{"formula": "initially bare Ru(0001), after adsorbing 4.0 Cl per nm²", "case": "removal of one surface atom as RuCl3(g), 0.76 nm² cell", "xc": "r²SCAN+rVV10", "remark": "not checked against measurements; an upper bound", "removal energy at the easiest site found, with any ligands taken from the surface [eV]": 9.63}
{"formula": "Ba3Al2Ge2", "sg": "Immm", "case": "axes a < b < c", "xc": "DFT-r2SCAN", "unit-cell parameter a [Å]": 4.349, "lattice parameter b [Å]": 5.162, "c-axis length [Å]": 20.023}